monoclinic PdZr$_{2}$Ge$_{2}$ (space group C2/m)
functional: DFT-r2SCAN
palladium electric field gradient (V$_{zz}$): -2.75 ×10²¹ V/m²
(V$_{xx}$ − V$_{yy}$)/V$_{zz}$ at the Pd site: 0.75
Pd quadrupolar coupling magnitude: 43.8 MHz
highest nuclear quadrupole resonance frequency of palladium: 12.1 MHz